DFT results

| Formula | Symmetry | Case | Method | Remark | Reduction of the lattice thermal conductivity at 300 K [%] | Added thermal resistivity at 300 K [m K/kW] |
|---|---|---|---|---|---|---|
| wurtzite AlN | P63mc | cerium substitutional on aluminum (Ce_Al), charge state 0, 1 unpaired electron, defect density 1e20 cm⁻³, isotropic average | PBEsol (partly with r2SCAN force constants) + T-matrix and Boltzmann transport | the same calculation in r2SCAN missed its lab check; leaves out scattering by the defect's spin or reorientation; sensitive to a small gap between the defect's levels | 67 | 6.6 |
| wurtzite ZnO | P63mc | platinum substitutional on zinc (Pt_Zn), neutral, 2 unpaired electrons, off-centre Pt, 1×10²⁰ cm⁻³ defects, direction-averaged | HSE06 (partly with r2SCAN force constants) + T-matrix and Boltzmann transport | the same calculation in r2SCAN missed its lab check; leaves out scattering by the defect's spin or reorientation | 56 | 23 |